First-principles data

[ωB97X-D3(BJ)] gas-phase insertion SiH(N(CH3)2)3 + SiCl2 → CH3N(CH3)Si(N(CH3)2)(SiHCl2)N(CH3)CH3: Si-H distance (broken bond, in the product) = 3.34 Å, Si-H Mayer bond order (broken bond, in the product) = 0.00, Si-Si distance (new bond in the product) = 2.34 Å, Si-Si Mayer bond order (new bond in the product) = 0.89, Si-H distance (new bond in the product) = 1.48 Å, Si-H Mayer bond order (new bond in the product) = 0.93
[ωB97X-D3(BJ)] gas-phase abstraction TS for SiH2I2 + Br → SiHI2 + HBr, reaction path with spin multiplicity 2: Si-H distance (breaking bond) = 1.76 Å, Si-H Mayer bond order (breaking bond) = 0.44, Br-H distance (forming bond) = 1.63 Å, Br-H Mayer bond order (forming bond) = 0.55
[ωB97X-D3(BJ)] the transition state of the gas-phase insertion SiH2I2 + GeH2 → GeH3SiHI2, singlet path: Si-H distance (breaking bond) = 3.62 Å, Si-H Mayer bond order (breaking bond) = 0.00, Si-Ge distance (forming bond) = 2.93 Å, Si-Ge Mayer bond order (forming bond) = 0.28, Ge-H distance (forming bond) = 1.59 Å, Ge-H Mayer bond order (forming bond) = 0.94
[ωB97X-D3(BJ)] gas-phase protolysis SiH(N(CH3)2)3 + CH3OH → Si(N(CH3)2)3(OCH3) + H2: Si-H distance (reacting bond in the first reactant) = 1.49 Å, Si-H Mayer bond order (reacting bond in the first reactant) = 0.97, Hirshfeld charge on the Si in the first reactant = 0.41 e, H-O distance (reacting bond in the second reactant) = 0.96 Å, H-O Mayer bond order (reacting bond in the second reactant) = 0.98
[ωB97X-D3(BJ)] intermediate of the gas-phase oxidative addition TaHCp2 + SiH4 → TaH2(SiH3)Cp2, spin multiplicity 3, containing both old and new bonds: Si-H distance (bond that the reaction breaks) = 1.77 Å, Si-H Mayer bond order (bond that the reaction breaks) = 0.39, Ta-Si distance (bond that the reaction forms) = 2.63 Å, Ta-Si Mayer bond order (bond that the reaction forms) = 0.63, Ta-H distance (bond that the reaction forms) = 1.81 Å, Ta-H Mayer bond order (bond that the reaction forms) = 0.58
[ωB97X-D3(BJ)] gas-phase protolysis SiH(N(CH3)2)3 + HCl → SiCl(N(CH3)2)3 + H2: Si-H distance (reacting bond in the first reactant) = 1.49 Å, Si-H Mayer bond order (reacting bond in the first reactant) = 0.97, Hirshfeld charge on the Si in the first reactant = 0.41 e, H-Cl distance (reacting bond in the second reactant) = 1.28 Å, H-Cl Mayer bond order (reacting bond in the second reactant) = 0.99